Computed values

Within r²SCAN, a neutral native Cd interstitial (Cd_i) in CsScCdCl6 (P312) (27-atom cell, chemical potentials of the pure elements) is found to have a ΔEf of 1.19 eV.
A neutral In antisite on the Rh site (InRh) (site 1 of 3) in Ca2Rh4InGa3 (P-4m2) (30-atom cell, chemical potentials of the pure elements) was studied in optB88-vdW (remark: doubtful: it includes the strain energy of another functional's geometry), where its ΔEf equals 2.00 eV.
Within r²SCAN, a neutral Sn-on-Zn antisite (4-fold site) in Ba2AgZn3Sn4 (P-4m2) (30-atom cell, from the pure elements) is found to have a ΔEf of 0.28 eV.
Within SevenNet-0 (machine-learned potential), a neutral O vacancy (next to 1 Pt and 2 Sn) in a sheet of SnPt2O6 (27-atom cell, from the pure elements) is found to have a ΔEf of 2.69 eV.
Within HSE, a neutral Zn monovacancy (VZn) (next to 1 Hf, 1 Ni and 12 Zn) in HfNiZn11 (P-1) (26-atom cell, chemical potentials of the pure elements) (remark: doubtful: it includes the strain energy of another functional's geometry) is found to have a ΔEf of 1.17 eV.
A neutral native Mg interstitial (Mg_i) in Mg3RuRh2Sn3 (P-62m) (27-atom cell, chemical potentials of the pure elements) was studied in r2SCAN+SOC (remark: doubtful: it includes the strain energy of another functional's geometry), where its ΔEf equals 1.56 eV.
A neutral As-on-Sn antisite in SnAs (I4mm) (32-atom cell, Sn-rich) was studied in WC (remark: doubtful: it includes the strain energy of another functional's geometry), where its ΔEf equals 0.75 eV.
Within LDA, a neutral native In interstitial (In_i) in In2GaAl3P6 (Pm) (24-atom cell, chemical potentials of the pure elements) is found to have a ΔEf of 3.60 eV.